{"compound": "Bi4CuCoO8", "space_group": "P4/n", "method": "r2SCAN+U", "net spin moment [Bohr magnetons per atom]": 0.0}